[HSE06+SOC] Sr2CaMoO6 (#225), hole-type charge carriers: Seebeck coefficient at 600 K (doping 1e+18 per cm³) = 816 μV/K, Seebeck coefficient at 600 K (doping 1e+19 per cm³) = 617 μV/K, Seebeck coefficient at 600 K (doping 1e+20 per cm³) = 419 μV/K, Seebeck coefficient at 600 K (doping 1e+21 per cm³) = 224 μV/K
[r2SCAN+SOC] Zr3WN6 (#36), conduction electrons: Seebeck coefficient at 600 K (doping 1e+18 per cm³) = -669 μV/K, Seebeck coefficient at 600 K (doping 1e+19 per cm³) = -471 μV/K, Seebeck coefficient at 600 K (doping 1e+20 per cm³) = -278 μV/K, Seebeck coefficient at 600 K (doping 1e+21 per cm³) = -115 μV/K
[r2SCAN+SOC] SrInAsO (#186), conduction electrons: Seebeck coefficient at 600 K (doping 1e+18 per cm³) = -349 μV/K, Seebeck coefficient at 600 K (doping 1e+19 per cm³) = -168 μV/K, Seebeck coefficient at 600 K (doping 1e+20 per cm³) = -63 μV/K
[HSE06+SOC] Ag2CdSnSe2S2 (#42), conduction electrons: Seebeck coefficient at 600 K (doping 1e+18 per cm³) = -329 μV/K, Seebeck coefficient at 600 K (doping 1e+19 per cm³) = -152 μV/K, Seebeck coefficient at 600 K (doping 1e+20 per cm³) = -49 μV/K
[r2SCAN+SOC] DyCuW2O8 (#2), hole-type charge carriers (remark: The undoped crystal's own electrons and holes change the coefficient by 10 μV/K or more up to 10¹⁸ per cm³ at 900 K, and the second set's often at heavier doping and lower temperature too. Those values hang on the gap, and on giving electrons and holes the same relaxation time. r2SCAN usually makes a gap too narrow. In the DFT code and without spin-orbit coupling, HSE06 gives these bands a gap of 2.37 eV): Seebeck coefficient at 600 K (doping 1e+18 per cm³) = 751 μV/K, Seebeck coefficient at 600 K (doping 1e+19 per cm³) = 552 μV/K, Seebeck coefficient at 600 K (doping 1e+20 per cm³) = 355 μV/K, Seebeck coefficient at 600 K (doping 1e+21 per cm³) = 165 μV/K
[HSE06+SOC] Mg(AsF6)2 (#2), conduction electrons: Seebeck coefficient at 600 K (doping 1e+18 per cm³) = -567 μV/K, Seebeck coefficient at 600 K (doping 1e+19 per cm³) = -370 μV/K, Seebeck coefficient at 600 K (doping 1e+20 per cm³) = -183 μV/K, Seebeck coefficient at 600 K (doping 1e+21 per cm³) = -50 μV/K
[HSE06+SOC] BaZnV2O7 (#14), conduction electrons (remark: The electrons are so heavy that they may hop rather than move in bands, which the calculation assumes): Seebeck coefficient at 600 K (doping 1e+18 per cm³) = -789 μV/K, Seebeck coefficient at 600 K (doping 1e+19 per cm³) = -591 μV/K, Seebeck coefficient at 600 K (doping 1e+20 per cm³) = -392 μV/K, Seebeck coefficient at 600 K (doping 1e+21 per cm³) = -191 μV/K
[HSE06+SOC] TiSn4O10 (#2), hole-type charge carriers: Seebeck coefficient at 600 K (doping 1e+18 per cm³) = 640 μV/K, Seebeck coefficient at 600 K (doping 1e+19 per cm³) = 442 μV/K, Seebeck coefficient at 600 K (doping 1e+20 per cm³) = 249 μV/K, Seebeck coefficient at 600 K (doping 1e+21 per cm³) = 94 μV/K